Within r2SCAN+rVV10, a surface N atom (bonded to 5 Ti, and to Si of the adsorbate; 0.2 Å above the adsorbate-free surface's top heavy atom) beside the adsorbed product of the step SiH2(NHtBu)2 → SiH2(NHtBu)* + NHtBu* on bare, unpassivated (100) TiN (adsorbate coverage of 0.86 per nm²) (remark: the program warned about the relaxation's electronic state; the product may have lower forms) is found to have a shortest N–Ti bond of 2.23 Å, a longest N–Ti bond of 2.31 Å and a r(N_surf–Si_ads) of 1.71 Å.